Calculated properties

crystal & case & theory & remark & result \\
\hline
a-InGaO (In:Ga = 1:2) & O atom (bonded to 1 In and 2 Ga; 2.79 Å from the defect) at interstitial H (charge -1; as a hydroxyl; nearest metals Ga at 2.5 Å, In at 2.6 Å, Ga at 2.7 Å, In at 2.7 Å and In at 3.5 Å) & r²SCAN & such values missed their lab check; a learned potential made the glass; metals trap two of the electrons, and in HSE06 such forms are almost never as stable as charge +1; includes a lasting rearrangement of the glass & quadrupole coupling C_Q of ¹⁷O 5.38 MHz; field-gradient asymmetry η 0.56 \\
InGaZnO$_4$ (amorphous, quench rate = 270 K/ps) & O atom (bonded to 3 Ga at 1.89 to 2.03 Å), defect-free, quenched sample 1 & r²SCAN & such values missed their lab check; a learned potential made the glass & quadrupole coupling C_Q of ¹⁷O -4.26 MHz; field-gradient asymmetry η 0.75 \\
amorphous phase of In-Ga-Zn-O with 3:1:1 cation stoichiometry & O atom (bonded to 3 In; 3.92 Å from the defect) at an O vacancy (charge +2; the missing O was bonded to 3 In; nearest metals In at 2.6 Å, In at 2.6 Å, In at 2.7 Å, In at 3.1 Å and In at 3.5 Å) & LAK on r²SCAN geometries & such values missed their lab check; a learned potential made the glass & quadrupole coupling C_Q of ¹⁷O 5.56 MHz \\
amorphous Ga2O3 & O atom (bonded to 3 Ga; 3.24 Å from the defect) at interstitial H (charge +1; as a hydroxyl; nearest metals Ga at 2.4 Å, Ga at 2.5 Å, Ga at 2.5 Å, Ga at 2.7 Å and Ga at 2.8 Å) & HSE06 on r²SCAN geometries & such values missed their lab check; a learned potential made the glass & quadrupole coupling C_Q of ¹⁷O 5.92 MHz \\